DFT results

compound & space group & system & functional & remark & result \\
\hline
Si(111) with a single hydrogen atom chemisorbed on each first-layer silicon atom & - & etch step (*Si)SiHCl2 + HF(g) + H2O(g) → *SiH + H2O(g) + SiHCl2F(g) (HF breaking the last Si-Si back bond, with H2O as the proton's relay), simulation box with 1.15 nm² in-plane area & r2SCAN+rVV10 & this method missed its lab check on barriers; a lower path may exist & activation barrier (from the adsorbed state) 1.92 eV; transition-state energy (relative to the separated reactants) 1.09 eV; reverse barrier (from the adsorbed products) 2.70 eV \\
LaAlO$_{3}$ with an amorphous structure & - & reaction La-O + NH3 → La-NH2 + H-O of one molecule with one La-O bond, mean value for 3 representative bonds & r2SCAN on r2SCAN+rVV10 geometries & the same calculation in r2SCAN+rVV10 missed its lab check on reaction energies; a learned potential made the glass; the search is unsure in glasses with a metal; at some sites the attacked bond doesn't fully break & reaction energy (from the free gas and the empty glass, negative if favourable) 1.71 eV \\
interstitial O$_{2}$ in amorphous In-Zn-O (In:Zn = 1:3) & - & at a site beside a void where it rests at charge 0 as a triplet O2 molecule, with O bonded to Zn at 2.23 Å, and O bonded to In at 2.48 Å & HISS & a learned potential made the glass; not checked against measurements, and a related check on crystals missed; one site in one model & transition level below conduction band (0/-2) 1.16 eV; transition level below conduction band (0/-1) 1.71 eV; transition level below conduction band (-1/-2) 0.61 eV \\
untwisted (0°) bilayer of SnS$_{2}$ atop ZrS$_{2}$ with the stacking sequence AbC AbC & - & stacking listed bottom to top, anions in uppercase, layers strained to a common in-plane lattice constant & rev-vdW-DF2 with spin-orbit coupling & not checked against measurements & valence band maximum relative to the vacuum above (at Γ) -6.618 eV; share of the valence band maximum on layer 1 from the bottom 99 %; share of the valence band maximum on layer 2 from the bottom 1 %; conduction band minimum relative to the vacuum above (at M) -5.612 eV; share of the conduction band minimum on layer 1 from the bottom 71 %; share of the conduction band minimum on layer 2 from the bottom 29 % \\
neutral Rh atom interacting with a neutral Bi atom in vacuum & - & lowest-energy state found, ratio of the interatomic potential to the unscreened nuclear repulsion & scalar-relativistic r2SCAN & not checked against measurements & screening function (0.9 Å apart) 0.00836; screening function (1 Å apart) 0.00592; screening function (1.1 Å apart) 0.00422 \\
InGaZnO4 (R3m) with Ce on 11.1% of the Ga sites (1.4×10²¹ cm⁻³) & - & crystal with Ga and Zn in separate layers, periodic array of neutral dopants, at the undoped r2SCAN lattice, no spin-orbit coupling & LAK on r2SCAN geometries & not checked against measurements; dopant states pin the Fermi level, so the carrier count is an estimate & mean energy of the second-lowest majority-spin Ce f level in the conduction band (above the valence band edge) 3.93 eV; bottom of the second-lowest majority-spin Ce f level in the conduction band (above the valence band edge) 3.78 eV; top of the second-lowest majority-spin Ce f level in the conduction band (above the valence band edge) 4.20 eV; filling of the second-lowest majority-spin Ce f level in the conduction band 0.0 %; share on Ce of the second-lowest majority-spin Ce f level in the conduction band 90 % \\
reaction CN* → C* + N* on Si-terminated NiSi$_{2}$(111) & - & - & rev-vdW-DF2 & the surface itself rearranges; a much lower path may exist & C-N distance in the transition state (breaking bond) 2.02 Å; magnitude of the transition state's imaginary frequency (rigid slab) 376 cm-1; net Bader charge on the adsorbate in the transition state -3.08 e; zero-point correction to the forward barrier -0.05 eV \\
Y-doped monoclinic ZrO$_{2}$ (P21/c) with Y on 6.25% of cation sites and charge-compensating vacancies on 1.56% of O sites & - & +1% biaxial strain relative to the polar phase's (111) plane, lowest-energy orientation for this phase, one Zr$_{30}$Y$_{2}$O$_{63}$ SQS cell & DFT-LDA & not checked against measurements & mean static permittivity (at fixed strain) 20.4; static permittivity normal to the film (at fixed strain, with its long axis at about 55° to the film's normal, its twofold axis at about 55° to the film's normal and the normal within its obtuse angle) 21.1; mean optical permittivity 5.39; lowest principal static permittivity (at fixed strain) 18.4; middle principal static permittivity (at fixed strain) 20.7; highest principal static permittivity (at fixed strain) 22.0 \\
CH$_{3}$CCHC(CH)O* dissociation to CH$_{3}$CCHC(C)O* + H* at the (321) surface of molybdenum & - & - & harmonic transition-state theory on optB88-vdW//rev-vdW-DF2 & the same calculation in rev-vdW-DF2 missed its lab check on barriers & log10 of the forward rate constant in s⁻¹ (200 °C) 10.3; log10 of the forward rate constant in s⁻¹ (300 °C) 10.8; log10 of the forward rate constant in s⁻¹ (400 °C) 11.2; log10 of the backward rate constant in s⁻¹ (300 °C, per site at unit coverages) 4.0 \\
wz-AlN:Ga,Y with 4.17% Ga and 4.17% Y as percentages of all cation sites & - & σ = 0, single SQS configuration, Al$_{44}$Ga$_{2}$Y$_{2}$N$_{48}$ & DFT (PBEsol) & the same calculation in r2SCAN+rVV10 missed its lab check & optical permittivity perpendicular to c 4.75; optical permittivity along c 4.95 \\
3.12 cat.% La + 3.12 cat.% Gd co-doped tetragonal Hf$_{0.5}$Zr$_{0.5}$O$_{2}$ (P42/nmc) with compensating O vacancies on 1.56% of O sites & - & σ = 0, single SQS configuration, Hf$_{15}$Zr$_{15}$LaGdO$_{63}$ & HSE06 hybrid DFT & not checked against measurements; the tetragonal cell is distorted, and is tetragonal only on average & shortest edge of the pseudocubic cell 5.111 Å; middle edge of the pseudocubic cell 5.114 Å; longest edge of the pseudocubic cell 5.203 Å \\
dipolar dissociation (DD) channel e⁻ + ZrClBr → Br⁻ + [ZrCl]⁺ + e⁻ (gas phase) & - & - & PBE0-D3(BJ)//ωB97X-D3(BJ) & not checked against measurements & thermochemical threshold energy at 0 K 7.99 eV \\
amorphous SiO$_{2}$ film surface with an areal OH density of 4.1/nm² & - & reaction O-H* + Ru(chd)(CO)3 → O-Ru(CO)3(chd·H)* (Ru(chd)(CO)3 = tricarbonyl(1,3-cyclohexadiene)ruthenium) at a full inhibitor layer of (dimethylamino)trimethylsilane (bound by SiMe3(NMe2) + H* → SiC3H9* + C2H7N; 2.8 per nm²), 1.45 nm² slab cell, gas phase at 10 Pa & transition-state theory on r2SCAN+rVV10 & not checked against measurements; from a constrained structure, not a true saddle; one patch of a glass that a learned potential made; the final products' energy is unknown; the slab has a lower form; with estimated vibrations & log10 of the net rate per site in s⁻¹, ignoring competing reactions (150 °C) -50.2; log10 of the net rate per site in s⁻¹, ignoring competing reactions (250 °C) -41.0; log10 of the net rate per site in s⁻¹, ignoring competing reactions (350 °C) -34.7 \\
anatase TiO2 & I41/amd & vanadium (V, which isn't a vacancy) on Ti's site, in its lowest form at each charge & HSE06 hybrid DFT & an unsure charge correction; the supercell may bias an open shell's anisotropy; not checked against measurements & transition level above the valence band top at a hydrostatic volume change of +1.5% (0/-1) 2.957 eV; transition level above the valence band top at +2% biaxial strain in the (001) plane (0/-1) 2.820 eV; transition level above the valence band top at +1% strain under uniaxial stress along [100] in the most favourable orientation (0/-1) 2.965 eV \\
free-standing (011) slab of polar orthorhombic (Pca21) Hf$_{0.5}$Zr$_{0.5}$O$_{2}$ with 8 cation layers & - & spontaneous polarization along c, Hf/Zr/Hf/Zr plane sequence, top and bottom surfaces each with 1 HCl added per 37 Å² & r2SCAN+rVV10 & not checked against measurements; it may have no barrier to the lower form; only metastable & mean cation Bader charge in cation layer 1 (counted from the polarization's positive face) 2.61 e; mean cation Bader charge in cation layer 2 (counted from the polarization's positive face) 2.65 e; mean cation Bader charge in cation layer 3 (counted from the polarization's positive face) 2.66 e; mean cation Bader charge in cation layer 4 (counted from the polarization's positive face) 2.67 e; mean cation Bader charge in cation layer 5 (counted from the polarization's positive face) 2.67 e; mean cation Bader charge in cation layer 6 (counted from the polarization's positive face) 2.67 e \\
amorphous InGaZnO_x (In/Ga/Zn molar ratio 2/1/2) & - & Ga atom (neighbours O at 1.82, 1.86 and 1.89 Å; nearest metal Zn at 2.57 Å; 4.32 Å from the defect) with the most spin in its sphere at an O vacancy holding one H (charge 0; as H on metal; the missing O was bonded to 2 In and 2 Zn; nearest metals Zn at 1.9 Å, In at 2.1 Å, In at 2.3 Å, Zn at 2.4 Å and Ga at 2.7 Å) & r2SCAN meta-GGA & a learned potential made the glass; it may ionize in a larger cell; this form is never the stable one in HSE06 & net s spin on the atom (in its PAW sphere) 0.124 electrons; net p spin on the atom (in its PAW sphere) 0.116 electrons; net d spin on the atom (in its PAW sphere) 0.002 electrons \\
the reaction CH3CHC(O)CHC* → CH2CHC(O)CHC* + H* on Ru(0001) & - & - & optB88-vdW//rev-vdW-DF2 & the same calculation in rev-vdW-DF2 missed its lab check & activation barrier from the adsorbed reactant 0.50 eV \\
surface reaction HI_ads + O_ads → OH_ads + I_ads on Cu(111) & - & - & harmonic transition-state theory on rev-vdW-DF2 & this method missed its lab check on barriers; probably too high; no saddle, as the path falls straight to the products & log10 of the backward rate constant in s⁻¹ (300 °C, per site at unit coverages) -3.9 \\
AbBcA BaCcB → AbBcA CbAaC sliding pathway of bilayer α-In$_{2}$Se$_{3}$ with its four-coordinate sides on the outside & - & biaxial strain ε = -4%, site order: bottom to top, uppercase = anion & r2SCAN+rVV10 & not checked against measurements; a layer's own planes slip at some shifts, so it may keep its form only by symmetry & energy of a shear domain wall (Frenkel-Kontorova model) 0.658 eV/nm; energy of a tensile domain wall (Frenkel-Kontorova model) 1.251 eV/nm; width of a tensile domain wall (Frenkel-Kontorova model) 7.64 nm \\
clean silicon (001) surface with a 2×1 reconstruction & - & reaction C2H4(g) → C2H4* (addition to dangling bonds; one C atom bonds to each site) at neighbouring atoms of two dimers in one row (bare Ge and bare Ge), slab model with a 2.36 nm² lateral cell & r2SCAN+rVV10 & not checked against measurements; a state with two lone dangling bonds may have a lower, spin-polarized form & reaction energy (from the separated reactants to the product) -1.44 eV \\
the gas-phase ion-pair formation e⁻ + BH(OH)2 → BH(OH)⁺ + OH⁻ + e⁻ & - & - & r2SCAN-D4//ωB97X-D3(BJ) & not checked against measurements & thermochemical threshold energy at 0 K 11.67 eV \\
H-covered GaN(0001), with one In atom in the nearest like top site that isn't bonded to the site & - & reaction H* + H* → H2(g) (recombinative desorption) at two neighbouring top atoms (Ga-H and Ga-H), H on three top atoms in four, 1.05 nm² cell & RPBE//r2SCAN+rVV10 & r2SCAN+rVV10 missed its lab check on barriers & activation barrier 2.33 eV \\
monoclinic ZrO2 & P21/c & Li on Zr's site, net spin 1 μB at charge 0 and 0 μB at charge -1 & DD-r2SCAN & - & transition level above valence band (0/-1) 1.93 eV; transition level below conduction band (0/-1) 4.08 eV \\
wurtzite Ga0.75Sc0.25N with B on 16.7% of the cation sites & - & stress-free, one quasi-random Ga28Sc12B8N48 cell, uniform polarization reversal through the layered hexagonal structure & r2SCAN+rVV10 & not checked against measurements & switching barrier 236.1 meV per formula unit; energy of the reversed state relative to the start, with the dopants left in place -15.1 meV per formula unit \\